| crystal | case | method | remark | quadrupole interaction constant C_Q of the ⁷¹Ga nucleus [MHz] | quadrupole asymmetry parameter η |
|---|---|---|---|---|---|
| amorphous In-Ga-Zn-O (In:Ga:Zn = 1:4:1) | Ga atom (with a share of the trapped electrons; neighbours O at 1.89, 1.91 and 1.98 Å; nearest metal Ga at 2.52 Å; 1.63 Å from the defect) at an O vacancy (charge 0; the missing O was bonded to 2 Ga and 1 Zn; nearest metals Ga at 1.5 Å, Ga at 1.6 Å, Zn at 2.7 Å, Ga at 3.0 Å and Ga at 3.5 Å) | LAK on r2SCAN geometries | such values missed their lab check; a learned potential made the glass | -25.7 | 0.58 |